ordered Ba₀.₅Ca₀.₅Mg₂As₂ in Cmmm, #65
functional: LAK
calculated direct band gap: 1.194 eV

ScLu₃Sb₄ in Pm-3m, #221, uniaxial ε_[111] = +3%, ε⊥ = 0
functional: r2SCAN meta-GGA
remark: doubtful
E_strained − E_unstrained: 5.844 meV/atom

MoPb₃O₆ in C2/m, #12
functional: PET-OMAD-S (machine-learned potential)
GH: 21.94 GPa
isotropic Young's modulus in the Voigt–Reuss–Hill (VRH) scheme: 60.51 GPa
polycrystalline Poisson's ratio ν (Hill average): 0.379
longitudinal acoustic velocity (polycrystalline average): 3.550 km s⁻¹
polycrystalline shear wave velocity: 1.568 km s⁻¹
Debye temperature from elastic wave velocities: 213.0 K

BaTlO3 in Pm-3m
functional: r2SCAN meta-GGA
density of states within about 0.2 eV of the Fermi energy: 0.281 states/eV per atom
GH: 54.90 GPa
isotropic Young's modulus in the Voigt–Reuss–Hill (VRH) scheme: 141.4 GPa
c11: 204.7 GPa
c12: 64.34 GPa
c44: 46.56 GPa

Sn₄Ag₃Ni₅Zr₄ in P-43m, #215, at the lattice parameters of Zr₄Ag₃Pd₅Sn₄
functional: r2SCAN meta-GGA
density of states within about 0.4 eV of the Fermi energy: 0.392 states/eV per atom

NiCo₇Ir₂ in P3m1, #156
functional: r²SCAN-L
remark: doubtful: it includes the strain energy of another functional's geometry
ΔEf: 0.07 eV per atom

Ga₇Ni₂Sc in I4/mmm, #139
functional: GGA-PBEsol
atomic volume: 15.4 Å³ per atom

UAsSe in P4/nmm, #129
functional: r2SCAN meta-GGA
density of states within about 0.2 eV of the Fermi energy: 0.689 states/eV per atom
DOS spin polarization near EF: 80.74 %
GH: 49.44 GPa
isotropic Young's modulus in the Voigt–Reuss–Hill (VRH) scheme: 123.8 GPa
c11: 147.8 GPa
c12: 67.23 GPa